CCSD(T)//ωB97X-D3(BJ) run on gaseous SbI, name: antimony monoiodide (remark: not checked against measurements) finished: vertical ionization energy = 7.93 eV, adiabatic ionization energy = 7.97 eV, adiabatic electron affinity (EA_a) = 1.66 eV
CCSD(T)//ωB97X-D3(BJ) run on gaseous ScBr, name: scandium monobromide (remark: not checked against measurements; a ground state's spin is unsure) finished: vertical ionization energy = 6.54 eV, adiabatic ionization energy = 6.49 eV, vertical electron affinity (VEA) = 1.34 eV, adiabatic electron affinity (EA_a) = 1.40 eV
ωB97M-V//ωB97X-D3(BJ) run on gaseous SnH2(C2H4), name: (ethylene)dihydridotin (remark: not checked against measurements) finished: vertical ionization energy = 8.13 eV, adiabatic ionization energy = 7.68 eV, AEA (anion consists of loosely bound fragments) = 0.75 eV, VDE (anion optimizes to a loose complex of fragments) = 1.24 eV
CCSD(T)//ωB97X-D3(BJ) run on gaseous Au(PH3), name: (phosphine)gold (remark: not checked against measurements) finished: vertical ionization energy = 6.71 eV, adiabatic ionization energy = 6.55 eV, vertical electron affinity (VEA) = 0.83 eV, adiabatic electron affinity (EA_a) = 1.61 eV, VDE (anion) = 2.36 eV
ωB97M-V//ωB97X-D3(BJ) run on gaseous SiH2(NEt2)2, name: bis(diethylamino)silane (BDEAS) (remark: not checked against measurements) finished: vertical ionization energy = 7.92 eV, adiabatic ionization energy = 7.51 eV
ωB97M-V//ωB97X-D3(BJ) run on gaseous NbBr, name: niobium monobromide (remark: not checked against measurements) finished: vertical ionization energy = 7.22 eV, adiabatic ionization energy = 7.12 eV, vertical electron affinity (VEA) = 0.98 eV
r2SCAN-D4//ωB97X-D3(BJ) run on gaseous W(CO)5(OH2), name: aquapentacarbonyltungsten (remark: not checked against measurements) finished: vertical ionization energy = 7.93 eV, adiabatic ionization energy = 7.78 eV, vertical electron affinity (VEA) = 1.16 eV, AEA (anion consists of loosely bound fragments) = 1.71 eV, VDE (anion optimizes to a loose complex of fragments) = 2.76 eV
CCSD(T)//ωB97X-D3(BJ) run on gaseous PCl2(OiPr), name: dichloro(isopropoxy)phosphine (remark: not checked against measurements) finished: vertical ionization energy = 10.06 eV, adiabatic ionization energy = 9.11 eV, adiabatic electron affinity (EA_a) = 0.78 eV, VDE (anion) = 3.21 eV
CCSD(T)//ωB97X-D3(BJ) run on gaseous MnBr, name: manganese monobromide (remark: not checked against measurements) finished: vertical ionization energy = 7.92 eV, adiabatic ionization energy = 7.80 eV, vertical electron affinity (VEA) = 1.41 eV, adiabatic electron affinity (EA_a) = 1.49 eV, VDE (anion) = 1.62 eV
PBE0-D3(BJ)//ωB97X-D3(BJ) run on gaseous CoCp(CO), name: carbonyl(cyclopentadienyl)cobalt finished: vertical ionization energy = 7.44 eV
B2GP-PLYP-D3(BJ)//ωB97X-D3(BJ) run on gaseous AlMe(acac), name: (acetylacetonato)(methyl)aluminium (remark: not checked against measurements) finished: vertical ionization energy = 6.05 eV, adiabatic ionization energy = 4.84 eV, vertical electron affinity (VEA) = 0.28 eV
ωB97M-V//ωB97X-D3(BJ) run on gaseous IrI(CO)3, name: tricarbonyliodoiridium (remark: not checked against measurements) finished: vertical ionization energy = 8.64 eV, adiabatic ionization energy = 8.58 eV, adiabatic electron affinity (EA_a) = 1.71 eV